r2SCAN+U+rVV10 and HSE06 run on Fe3(O2)4(PO4)2 in P-1 finished: strongest IR peak position = 1092 cm^-1, intensity of the strongest infrared line = 2151 km/mol, total IR intensity = 9259 km/mol, ω_LO,max = 1601 cm^-1
r2SCAN+SOC run on As2P in C2/m, electrons (remark: The undoped crystal's own electrons and holes change the coefficient by 10 μV/K or more up to 10¹⁸ per cm³ at 900 K, and the second set's often at heavier doping and lower temperature too. Those values hang on the gap, and on giving electrons and holes the same relaxation time. r2SCAN usually makes a gap too narrow. HSE06 gives these bands a gap of 1.47 eV) finished: (S²σ/τ)_max at T = 300 K = 17 ×10¹⁰ W/(m K² s), (S²σ/τ)_max at T = 600 K = 44 ×10¹⁰ W/(m K² s), (S²σ/τ)_max at T = 900 K = 76 ×10¹⁰ W/(m K² s)
r2SCAN+SOC run on Ca4OCl6 in P6_3mc, free holes (remark: The holes are so heavy that they may hop rather than move in bands, which the calculation assumes) finished: Seebeck coefficient (1e+18 cm⁻³ doping, 300 K) = 740 μV/K, Seebeck coefficient (1e+19 cm⁻³ doping, 300 K) = 542 μV/K, Seebeck coefficient (1e+20 cm⁻³ doping, 300 K) = 345 μV/K, Seebeck coefficient (1e+21 cm⁻³ doping, 300 K) = 159 μV/K
r2SCAN and r2SCAN+rVV10 run on Ba2MgBiAs in Cmc21 finished: high-frequency dielectric constant = 9.25, phonon contribution to the static permittivity = 6.79, refr. index = 3.04, birefringence = 0.095, sub-gap reflectivity R = 0.255, α_e = 31.5 Å³ per formula unit